First-principles data

We ran PW91 on the (100) facet of In2GaP3 [Imm2, no. 44] (6.0 Å film) (remark: doubtful: it includes the strain energy of another functional's geometry) and found that its γ_surf is 0.69 J/m².